First-principles data

With HSE06 on r²SCAN+rVV10 geometries, we obtain for ZnO in the NaCl (B1) structure with 12.5% scandium on the metal sites and compensating metal vacancies on 6.25% of them (stress-free, one quasi-random Zn39Sc6O48 cell) (remark: the same calculation in r2SCAN+rVV10 missed its lab check) a relative energy (wurtzite phase = 0) of 107.7 meV per formula unit.

Calculations on the etch reaction NiF2(s) + 2 CH3OH(g) → Ni(OCH3)2(g) + 2 HF(g) of NiF2 bulk phase in P42/mnm with rev-vdW-DF2//r²SCAN+rVV10 (remark: only r2SCAN+rVV10 has a lab check's verdict) yield an overall reaction energy, normalised to the number of atoms removed of 2.42 eV.

Calculations on Au on Al's site at the Sb core of the 30° Shockley partial in AlSb in F-43m (Burgers vector 1/6⟨112⟩, line along ⟨110⟩, glide plane (111), core structure: glide set, with its core atoms paired along the line, one defect per 17.5 Å of line) with dielectric-dependent r²SCAN hybrid on r²SCAN geometries (remark: the same calculation in r2SCAN missed its lab check in Si; includes the potential of a charged line, which depends on the cell) yield a binding energy to the dislocation (positive = attractive) for a mid-gap Fermi level, charge state -1 at the core and -2 in the bulk of 0.80 eV.

With HSE06 on r²SCAN geometries, we obtain for an O atom (bonded to 1 In, 2 Ga and 1 Zn; 3.31 Å from the defect) at an O vacancy (charge +2; the missing O was bonded to 1 In, 2 Ga and 1 Zn; nearest metals In at 2.2 Å, Ga at 2.3 Å, Ga at 2.3 Å, Zn at 2.4 Å and Ga at 3.2 Å) in amorphous indium gallium zinc oxide with an atomic ratio of In:Ga:Zn = 1:2:1 (remark: such values missed their lab check; a learned potential made the glass; includes a lasting rearrangement of the glass) a C_Q (e²qQ/h) of ¹⁷O of 2.91 MHz.

With PBEsol + Kubo-Greenwood, we obtain for randomly placed Ta atoms on Rh sites in Rh in Fm-3m (5.8 per 100 lattice sites, atoms at rest, averaged over directions) a residual electrical resistivity of 15.6 μΩ cm and a specific residual resistivity of the defects ρ_0/c of 2.7 μΩ cm per % of sites.

With r²SCAN+rVV10//rev-vdW-DF2, we obtain for the N2H4* → NH2NH* + H* step on an Ru(10-15) slab with 1.2 chd per nm² already adsorbed (1.69 nm² cell, chd: 1,3-cyclohexadiene) (remark: the same calculation in rev-vdW-DF2 missed its lab check on clean surfaces' barriers) an activation energy from the adsorbed reactant of 0.70 eV and a reverse E_a relative to isolated adsorbed products of 1.61 eV.

Calculations on one C atom replacing one Al atom 5.7 Å under the Al-terminated (100) face of NiAl (C relaxes off the site) with r²SCAN+rVV10 on rescaled rev-vdW-DF2 geometries (remark: the same calculation in rev-vdW-DF2 missed its lab check on pure metals; the clean slab may be magnetic; a host atom moved far off its site; metastable, as a structure with a displaced host atom lies lower) yield a substitution energy of C for Al (C referenced to gas-phase CH4 minus 2 H2, Al to solid Al) of 5.68 eV.

Calculations on the reaction Si-O + CH3OH → Si-OCH3 + H-O of one molecule with one Si-O bond in borophosphosilicate glass with three B and two P to 14 Si (modelled as Si28B6P4O75) (at one 1.61 Å bond picked as typical, with the attacked Si bonded to 4 O, and the leaving O to 2 Si at an angle of 137° to the bond) with r²SCAN+rVV10 (remark: not checked against measurements; the glass is a bond-switching model) yield a ΔE(free molecule + empty glass → pre-reaction complex) of 0.08 eV.

With LAK on r²SCAN geometries, we obtain for an O atom (neighbours Zn at 1.97 Å (which has 4 O), In at 2.09 Å (4 O), In at 2.16 Å (6 O), Zn at 2.23 Å (4 O); 2.84 Å from the defect) at an O vacancy (charge 0; the missing O was bonded to 3 In; nearest metals In at 2.0 Å, In at 2.3 Å, In at 2.6 Å, Zn at 3.2 Å and Zn at 3.3 Å) in amorphous ternary oxide containing indium and zinc in a mole ratio of 1 to 1 (remark: such values missed their lab check; a learned potential made the glass; it may ionize in a larger cell) a C_Q (e²qQ/h) of ¹⁷O of 2.94 MHz and a η_Q of 0.70.

Calculations on gaseous HfCl3(O2CH) (name: trichloro(formato)hafnium) with binary-encounter-Bethe (BEB) theory on G0W0 levels//ωB97X-D3(BJ) (remark: not checked against measurements) yield a total electron-impact ionization cross section at 12 eV of 0.0409 Å², a total electron-impact ionization cross section at 15 eV of 2.05 Å², a total electron-impact ionization cross section at 20 eV of 6.22 Å², a total electron-impact ionization cross section at 30 eV of 12.1 Å², a total electron-impact ionization cross section at 50 eV of 17.1 Å² and a total electron-impact ionization cross section at 70 eV of 18.3 Å².

With r²SCAN+rVV10, we obtain for a Hf atom (bonded to 4 Cl, and to 2 O of the surface) of intact adsorbed HfCl4 on bare β-Ga2O3(010) (coverage 0.73 per nm²) (remark: the surface is metastable, as it has a lower form; at best metastable, as a reacted form is lower; a bond of the surface opens) a shortest Hf–Cl bond length of 2.31 Å, a max. Hf-Cl bond distance of 2.68 Å, a shortest adsorbate–surface Hf–O distance of 2.06 Å, a longest adsorbate–surface Hf–O bond of 2.10 Å and a height relative to the topmost heavy atom of the surface before adsorption of 1.7 Å.

With r²SCAN ΔSCF on r²SCAN+rVV10 geometries, we obtain for an O atom (bonded to C, and to Zn of the surface; accepting an H bond from O; one of 2 alike) of intact adsorbed CO2 on hydroxylated wurtzite ZnO(0001), with 5.6 bridging OH per nm² (coverage 0.92 per nm²) (remark: not checked against measurements; the slab has an unscreened polarization field; a bond of the surface opens) a chemical shift ΔE_b of the oxygen 1s binding energy relative to oxygen bonded to carbon in CO2 vapour of -7.04 eV, an O 1s CLS in the initial-state approximation, relative to O bonded to C in isolated CO2 molecules of -4.38 eV and a core-hole screening part of the O 1s CLS relative to O bonded to C in an isolated CO2 molecule of -2.66 eV.